[r²SCAN+rVV10] KVTe2 (space group C2/m): atomic volume = 29.0 Å³/atom